Simulation summary

formula & symmetry & case & functional & surface energy σ [J/m²] \\
\hline
bismuth nickelate (BiNiO$_{3}$) & R3 & (01$\bar{1}$2)-oriented surface & r²SCAN & 0.78 \\